Formula; Space group; Theory; Result
BaRh₄Sn₆; I-42m; r²SCAN; "d_NN(Rh–Sn) 2.60 Å; d_NN(Ba–Rh) 3.38 Å"
PtCu₂Zn₅; I4/mmm; r²SCAN; "electric field gradient (EFG) V_zz at copper nuclei 2.03 ×10²¹ V/m²; asymmetry parameter η of the Cu EFG tensor 0.00; absolute value of eQV_zz/h at the copper nucleus 10.8 MHz; highest pure quadrupole resonance frequency of copper 5.39 MHz"
K2SnS3; P-1; r2SCAN+rVV10; electron band mass 0.50 m0
Mg2ZrNb3N6; C2/m; r²SCAN; "L* value 73; a* value 5; colour coordinate b* 10; chroma in the CIE L*a*b* colour space 11"
Nb₂FePd; P4/mmm; r²SCAN; DOS(E_F) 0.62 per eV per atom
Zn3WN4; I-42m; r²SCAN; VB1–VB2 splitting 0.16 eV
Pt₆Cu₂B; Fm-3m; r²SCAN; "reflectivity (450 nm) 57 %; reflectivity (550 nm) 62 %; reflectivity (633 nm) 70 %; reflectivity (650 nm) 69 %"
CuAgAuZn; I-4m2; r²SCAN; mean atomic volume 15.0 Å³ per atom